HSE06, on the structure from r2SCAN predicts that cesium lithium tungsten oxide (CsLiWO₄) [I-4, tetragonal] has an ion-clamped dielectric constant from the HSE06 hybrid functional of 2.41.

HSE06, on the structure from r2SCAN predicts that NaBrCl₂ [R-3m, rhombohedral] has an ion-clamped dielectric constant from the HSE06 hybrid functional of 2.99.

HSE06, on the structure from r2SCAN gives CaLaO₄B [Pmm2, orthorhombic] an ion-clamped dielectric constant from the HSE06 hybrid functional of 3.17.

HSE06, on the structure from r2SCAN gives magnesium scandium oxide (MgSc₂O₄) [Fd-3m, cubic] an ion-clamped dielectric constant from the HSE06 hybrid functional of 3.46.